Simulation summary

Compound; Symmetry; Case; Method; Remark; Result; measured
tetragonal BaMgO₂; P4/mmm; -; DFT (PBEsol); -; bulk elastic modulus 93 GPa; -
YSi2; P6/mmm; +2.25% shear strain between [1-100] and [11-20]; DFT (PBEsol); doubtful: the k-mesh, or the interpolation on it, may be too coarse; "strain-induced change in total energy -0.944 meV/atom; shear stress -0.429 GPa"; -
monoclinic Bi₂O₅; C2/c; -; MACE-MPA-0 (machine-learned potential); -; ΔHf -0.8 eV per atom; -
monoclinic Sn₄PbGe₃Se₂Te₆; Pm; -; hybrid DFT (HSE06); -; calculated VBM–CBM gap 0.4 eV; -
NaLiTa2O6; R3; R3 order with 50% unlike pairs; SG4; -; average volume per atom 12 Å³/atom; -
rhombohedral CdHfF₆; R3̄; -; MS-B86bl; -; ΔHf -3.1 eV per atom; -
wurtzite GaAs; P6₃mc; -; r2SCAN+D4; -; "direction-averaged hole mass mh (harmonic mean) 0.149 m_0; median optical transition energy E_med 4.217 eV"; GaAs (phase not stated): hole mass = 0.082 m_e (4 K)
tetragonal Ti₇Bi; I4/mmm; -; DFT (PBEsol); -; near-Fermi-level density of states (DOS, window half-width ≈ 0.2 eV) 1.361 states/eV per atom; -
orthorhombic Ag₃Cu₃Sn₂; Pmmm; -; DFT (r2SCAN); -; "near-Fermi-level density of states (DOS, window half-width ≈ 0.2 eV) 0.268 states/eV per atom; modulus of rigidity (Hill average) 25.20 GPa; Young's modulus (Voigt–Reuss–Hill average) 69.84 GPa; VRH Poisson's ratio 0.386; longitudinal acoustic velocity (polycrystalline average) 3.781 km/s; isotropic aggregate VS 1.633 km/s"; -
InGaP2; P3m1; +1.5% biaxial strain in the (0001) plane, other dimensions held; AM05; -; calculated minimum direct energy gap 0.502 eV; unstrained Ga0.5In0.5P (alloy, F-43m): band gap = 1.98 eV
tetragonal FePb₄; P4/mcc; on the lattice of FeSn4; DFT (r2SCAN); -; "near-Fermi-level density of states (DOS, window half-width ≈ 0.4 eV) 0.444 states/eV per atom; spin polarisation in the vicinity of the Fermi level -18.13 %; largest local magnetic moment (spin contribution) 2.497 μB"; -
orthorhombic MnPt₄CoNi₃; Imm2; +3% biaxial strain in the (001) plane, other dimensions held; DFT (PBEsol); -; net magnetization 0.9 μ_B/atom; -
orthorhombic ordered SnSe₀.₄Te₀.₆; Immm; -; PET-OMat-S (machine-learned potential); -; ΔHf -0.3 eV per atom; -
CaMg5As4; P-3m1; +2% biaxial strain in the (0001) plane, other dimensions held; hybrid DFT (HSE06); -; electron effective mass m* 0.34 m_0; -
tetragonal ZrTiFe₂Ir₂Al₂; P4̄m2; -; DFT-LDA; doubtful: it includes the strain energy of another functional's geometry; ΔHf -0.8 eV per atom; -
In5GaAl2N4As4; Pm; -; PET-MAD-S 1.6 (machine-learned potential); -; ΔHf -0.3 eV per atom; -